First-principles data

GGA-PBEsol gives cubic Ga3AlPt4Ge4 (P-43m) (-2% [001] uniaxial strain) a D(E) averaged from about 0.4 eV below to about 0.4 eV above E_F of 0.308 states/eV per atom, a strain energy per atom of 1.306 meV/atom and an axial stress under uniaxial loading (tensile positive) of -1.200 GPa.